Simulation summary

[PET-MAD-S 1.6 (machine-learned potential)] SrAgAl2Si in Imm2, (010) surface, 6.6 Å film: surface formation energy = 0.96 J m-2
[r2SCAN+SOC] La8Al2Ge in C2/m, (001) surface, 6.7 Å slab (remark: doubtful: it includes the strain energy of another functional's geometry): surface formation energy = 0.86 J m-2
[r²SCAN] SrAs in Immm, (100) surface, 11.4 Å slab: surface formation energy = 0.71 J m-2
[HSE06] Mg2CdS2Se in Cmc2_1, (010) surface, 7.1 Å slab: surface formation energy = 0.46 J m-2